Computed values

orthorhombic Mn4Fe3Ni (space group #69) | r2SCAN | DOS within ~0.2 eV of EF: 0.601 states/eV per atom | spin polarization ratio near the Fermi energy: 24.91 % | maximum site-projected spin moment: 3.025 Bohr magnetons
rhombohedral Co3AsO8 (space group #166) | r2SCAN | calculated bandgap: 0.00 eV
monoclinic Y6C2N (space group #12), (010)-plane biaxial strain: +1.5% | SevenNet-l3i5 (machine-learned potential) | strain energy per atom: 4.220 meV/atom | mean in-plane normal stress in the tension-positive convention: 1.958 GPa
Ti8NiCd3 (space group P4/mmm) | PBEsol (remark: without LO-TO splitting) | highest optical phonon frequency at Γ: 299 cm^-1